Calculated properties

Crystal, Space group, Theory, Remark, Result
Sr2SeCl2, R-3m, r2SCAN + SOC, -, valence spin splitting 0.00 meV; valence spin splitting coefficient α 0.00 eV Å; conduction spin splitting 0.00 meV; conduction spin splitting coefficient α 0.00 eV Å
CoNi5Pt2, C2/m, r2SCAN, -, "sizes of spin moments (with spin-orbit coupling, Co) 2.07 μB; sizes of spin moments (with spin-orbit coupling, Ni) 0.86 μB; sizes of spin moments (with spin-orbit coupling, Pt) 0.40 μB; net spin moment (with spin-orbit coupling) 6.69 μB per formula unit"
La2Pd3AuAs4, P-4m2, r2SCAN, -, mean interband ε2 from 800 to 2500 nm 31
CsLi2(SH)3, P21/m, r2SCAN, -, mean electron mass 0.81 m_e
ordered Ca2Mg0.5Zn2.5, P4/mmm, r2SCAN, "metallic, and in good metals electrons carry most of the heat", bulk over shear modulus 1.62; longitudinal sound speed 4.38 km/s; transverse sound speed 2.55 km/s; mean sound speed 2.83 km/s; Debye temperature 297 K; minimum lattice thermal conductivity 0.65 W/(m K)
Hf2ZrCo4As4 (hafnium zirconium cobalt arsenide), Pm, r2SCAN, -, volume 16 Å³/atom
NpO2(SO4), P21/c, r2SCAN, -, net moment 0.1 μB/atom
Sr5Ag2Bi5 intermetallic, C2/m, r2SCAN+rVV10, -, shear modulus 20.1 GPa; Young's modulus 51.3 GPa; Poisson ratio 0.27; density 7.16 g/cm³; hydrostatic bulk modulus 36.3 GPa; universal anisotropy index 0.76
CaScPt2 intermetallic, P4/mmm, r2SCAN, -, bulk modulus 101 GPa
TiAgIn2 intermetallic, P4/mmm, r2SCAN, -, unscreened plasma energy of free electrons 3.24 eV; least unscreened plasma energy over polarisations 2.89 eV; lowest plasmon 12.28 eV; sunlight absorbed by an opaque piece 46 %; daylight through a 10 nm film 21 %; width of hyperbolic range 0.00 eV
Cs2RbCaF5, Immm, r2SCAN, -, hole mass (along b) 4.5 m_e; hole mass (along c) 8.2 m_e; hole mass (along a) 21 m_e
BaCa2MoN4, Pbca, r2SCAN, -, mean electron mass 1.80 m_e
NiPd2Sb2 (nickel palladium antimonide), Ibam, r2SCAN, -, volume 18 Å³/atom
Ca2CuO2F2, I4/mmm, r2SCAN, -, volume 12 Å³/atom
Pd5Pt2Au intermetallic, C2/m, r2SCAN, -, mean Bader charge (Pd) 0.09 e; mean Bader charge (Pt) -0.18 e; mean Bader charge (Au) -0.10 e
In3Te3I, Pnma, r2SCAN+rVV10, -, electron mass (along b) 0.16 m_e; electron mass (along a) 0.30 m_e; electron mass (along c) 1.0 m_e